Simulation summary

Cl-decorated Σ3(112)/[1-10] STGB in fcc-Ir, replacing Ir, 2.76 solute atoms per nm²
functional: r²SCAN
min. Cl-Ir interatomic distance, d_min: 2.32 Å
Bader charge of the Cl solute: -0.29 e
expansion normal to the boundary relative to the clean boundary: 0.07 Å

CHF3 on Ru(0001) precovered with 0.25 ML O in hcp sites, (2×2) cell, molecularly adsorbed at 0.99 per nm²
functional: r2SCAN+rVV10
substrate deformation energy E_def,sub: 0.01 eV
molecular deformation energy on adsorption: 0.03 eV
interaction energy (E_int) of the distorted fragments, adsorbate and surface: -0.47 eV
non-local dispersion part of the adsorption energy: -0.23 eV
ΔZPE of adsorption: 0.01 eV
ω_max of the adsorbate (harmonic): 3128 cm^-1

gas-phase dissociative electron attachment e⁻ + C6H5F → Ph + F⁻, parent molecule: fluorobenzene
functional: CCSD(T)//ωB97X-D3(BJ)
remark: not checked against measurements
0 K thermochemical threshold energy: 2.06 eV

the aqueous cleavage of the Si-N bond of SiF3-NHSiH3 (a cluster model of silicon nitride) by HF, 3 further explicit waters, etchant at 1 mol/L, associative path
functional: DLPNO-CCSD(T)/CBS//B3LYP-D4 plus ωB97M-V/SMD solvation
remark: this method missed its lab check
relative free energy ΔG of the adduct INT3 at 25 °C with the separated reactants as reference: -41.1 kJ/mol
G_TS4 − ΣG(isolated reactants) at 25 °C (cleavage of the Si–N bond and transfer of H): 6.1 kJ/mol
relative Gibbs energy of the post-reaction complex (25 °C, separated reactants as zero): -58.8 kJ/mol

an isolated pair of neutral F and In atoms, lowest electronic state found, relative to the separate atoms
functional: scalar-relativistic LDA
remark: not checked against measurements
V(r = 0.5 Å): 877.8 eV
V(r = 0.6 Å): 488.0 eV
V(r = 0.7 Å): 285.3 eV
V(r = 0.8 Å): 173.6 eV
V(r = 0.9 Å): 108.6 eV
V(r = 1 Å): 68.05 eV

dissociation of Si2Cl6* into SiCl2SiCl3* and Cl* on the Si-terminated TiSi(210) surface (lattice parameters b < c < a)
functional: rev-vdW-DF2
remark: not checked against measurements
reaction energy E_rxn, non-interacting separate adsorbates: -1.82 eV

amorphous SiO2 with 4.1 OH per nm², reaction O-[C5H15N2Si]* + Hf(NMe2)4 → O-Hf(NMe2)3* + [C5H15N2Si]NMe2 (Hf(NMe2)4 = tetrakis(dimethylamido)hafnium) at a full inhibitor layer of tris(dimethylamino)(methyl)silane (bound by SiMe(NMe2)3 + H* → SiC5H15N2* + C2H7N; 1.4 per nm²), less one molecule per cell,, 1.45 nm² cell, gas at 10 Pa
functional: transition-state theory on r2SCAN+rVV10
remark: not checked against measurements; one patch of a glass that a learned potential made; the slab has a lower form; with estimated vibrations
log10 of the net turnover frequency in s⁻¹ at 150 °C, neglecting competing reactions: -12.8
log10 of the net turnover frequency in s⁻¹ at 250 °C, neglecting competing reactions: -11.4
log10 of the net turnover frequency in s⁻¹ at 350 °C, neglecting competing reactions: -10.4

F on O's site in amorphous In-Ga oxide (In:Ga = 1:2), at an O site originally bonded to Ga at 1.88 Å, Ga at 1.94 Å, Ga at 2.03 Å, Ga at 2.07 Å, Fermi level at the conduction band minimum, against ½F2 and ½O2
functional: r²SCAN
remark: a learned potential made the glass; not checked against measurements; one site in one model
formation energy of the defect in the +1 charge state: -0.59 eV

gas-phase reaction e + Ga(SiH3)2 → SiH3⁺ + Ga(SiH3) + 2e
functional: PBE0-D3(BJ)//ωB97X-D3(BJ)
remark: not checked against measurements
0 K thermochemical threshold energy: 9.74 eV

adsorbate-free Cu(100) surface, ordered monolayer of the thiol C12H26S (R-SH → RS* + ½ H2, R = dodecyl)
functional: r2SCAN+rVV10 on rev-vdW-DF2 geometries
remark: this kind of calculation missed its lab check; without the metal adatoms that real thiolates bind
packing density with the lowest energy per molecule among 3.94, 4.51 and 5.26: 3.94 molecules/nm²

Zn-Zr co-doped wurtzite AlN with 8.33% Zn and 8.33% Zr on the cation sites, single-domain (0001) epitaxial film, -3% biaxial strain, alloy modeled by one Al40Zn4Zr4N48 SQS
functional: LDA
remark: not checked against measurements
piezoelectric modulus e33: 1.38 C/m2
piezoelectric modulus e31: -0.89 C/m2
piezoelectric modulus e15: -0.63 C/m2
e31,f piezoelectric coefficient of a substrate-clamped film: -1.36 C/m2

[RuF3(OH)(H2O)2] species in an aqueous medium, triplet state, octahedral geometry
functional: ωB97M-V/SMD//B3LYP-D4 with no outer waters
lowest Ru–F Wiberg bond index: 0.52
maximum Ru–F Wiberg bond index: 0.57
ruthenium–hydroxo Wiberg bond order (WBO): 0.80
smallest Wiberg bond order among the Ru–OH2 bonds: 0.26
highest WBI among the Ru–H2O bonds: 0.33